DFT results

When Zn5Te4S (space group Imm2) is calculated with r²SCAN+rVV10, the bulk/shear modulus ratio is 2.09, the longitudinal wave velocity is 4.08 km s⁻¹, the transverse elastic wave velocity v_t is 2.20 km s⁻¹, the v_m is 2.46 km s⁻¹, the T_Debye is 247 K and the κ_min is 0.54 W/(m·K).

When EuC2 (space group C2/c) is calculated with r2SCAN meta-GGA, the bulk/shear modulus ratio is 1.80, the longitudinal wave velocity is 3.97 km s⁻¹, the transverse elastic wave velocity v_t is 2.24 km s⁻¹, the v_m is 2.49 km s⁻¹, the T_Debye is 289 K and the κ_min is 0.71 W/(m·K).

We ran r2SCAN meta-GGA on Ta2RhPt (space group P4/mmm) (remark: metallic, and in good metals electrons carry most of the heat) and found that its bulk/shear modulus ratio is 2.36, its longitudinal wave velocity is 4.88 km s⁻¹, its transverse elastic wave velocity v_t is 2.54 km s⁻¹, its v_m is 2.84 km s⁻¹, its T_Debye is 337 K and its κ_min is 0.88 W/(m·K).

We ran r2SCAN meta-GGA on Mg2ZrRh4Sn (space group P4/mmm) (remark: metallic, and in good metals electrons carry most of the heat) and found that its bulk/shear modulus ratio is 2.39, its longitudinal wave velocity is 5.38 km s⁻¹, its transverse elastic wave velocity v_t is 2.79 km s⁻¹, its v_m is 3.12 km s⁻¹, its T_Debye is 370 K and its κ_min is 0.97 W/(m·K).